Compound; Space group; Theory; Remark; Result; experiment
hexagonal Fe3SnTe2; P6_3/mmc, #194; rVV10; -; B0 50 GPa; -
rhombohedral ordered GeS0.25Te0.75; R3m, #160; WC; doubtful: it includes the strain energy of another functional's geometry; formation energy -0.11 eV per atom; -
monoclinic NbO2 (niobium(IV) oxide); C2/m, #12; PBEsol; -; calculated band gap Eg 0.00 eV; NbO2 (I41/a): band gap 0.88 eV
rhombohedral ordered Al0.4Ga0.6P0.8As0.2; R3m, #160; rSCAN; doubtful: it includes the strain energy of another functional's geometry; formation energy -0.59 eV per atom; -
monoclinic TaNb4MoC3; Cm, #8; mBEEF; -; calculated band gap Eg 0.00 eV; -
PbSiCSn; Pmm2; r²SCAN; -; "mass density 7.029 g/cm³; mean nearest-neighbour distance 2.379 Å; a 3.310 Å; lattice parameter b 3.518 Å; lattice parameter c 14.85 Å; mean bond length between the Pb site and its 4 nearest neighbours 3.006 Å"; -
trigonal CaTiSeO6; P312, #149; vdW-DF-cx+U; -; calculated band gap Eg 2.30 eV; -
orthorhombic ordered Sc0.6In0.2Ga0.2N; Imm2, #44; HSE06; -; cell volume per atom 11.3 Å^3/atom; -